Calculated properties

Compound & Symmetry & Method & Result & experiment \\
\hline
lithium aluminate & P4/nmm & r2SCAN & computed lowest direct bandgap 3.80 eV & - \\
SrTiNF$_3$ & Cmc2$_1$ & HSE06 & computed lowest direct bandgap 2.38 eV & - \\
Be$_2$PtS$_3$ & P$\bar{4}$m2 & HSE06 & computed lowest direct bandgap 1.81 eV & - \\
SrSi$_2$O$_2$N$_2$ & Cmc2$_1$ & PBE & computed lowest direct bandgap 3.93 eV & SrSi2O2N2 (P1): band gap = 5.88 eV \\
BaAg$_4$PbS$_4$ & P$\bar{3}$m1 & HSE06 & computed lowest direct bandgap 1.36 eV; density ρ 6.44 g/cc; energy relative to the most stable decomposition products 26 meV atom⁻¹ & - \\
Cs6AgSbTe & Imm2 & HSE06 & computed lowest direct bandgap 1.01 eV & - \\
PbPd$_2$O$_6$ & P$\bar{3}$1m & HSE06 & computed lowest direct bandgap 2.65 eV & - \\
Ba$_3$MgSi$_2$O$_8$ & P$\bar{3}$m1 & HSE06 & computed lowest direct bandgap 6.76 eV; density ρ 5.18 g/cc; energy relative to the most stable decomposition products 16 meV atom⁻¹ & - \\